Calculated properties

Compound; Symmetry; System; Method; Theoretical smallest valence-to-conduction band gap at the same k-point [eV]
tetragonal GeSiS4; I-4; +2% biaxial strain in the (001) plane; HSE06@PBE; 3.751